Computed values

Task: estimate the rev-vdW-DF2 result for the reaction cyclo[C(C(C)(CH2))CHCHC(CO)CHCH]* → cyclo[C(CC)CHCHC(CO)CHCH]* + CH2* on Ru(10-11) (remark: not checked against measurements).
Answer: reaction energy (each species adsorbed separately) 0.12 eV